Computed values

Mg3H4Se5 in P-3m1, neutral H vacancy (site 2 of 2), 36-atom cell
functional: PBE+D3(BJ)
average nearest-neighbor outward relaxation at the defect site: -0.274 angstrom
largest atomic shift in the host crystal: 0.555 angstrom

L12 Fe3Ni in Pm-3m
functional: DFT-PBEsol
formation energy per atom: 0.05 eV per atom

L12 Fe3Ga in #221, Zn_Ga center, Zn doping level: 25%
functional: DFT-PBEsol
cell parameter a: 3.594 angstrom
doped-site bond distance d_avg, averaged over the 12 nearest neighbours: 2.538 angstrom
ΔV_atom/V_atom: -0.397 %

Ru4Co3 in R-3m, (11-20) surface, 5.2 Å film
functional: DFT-PBEsol
calculated E_g: 0.00 eV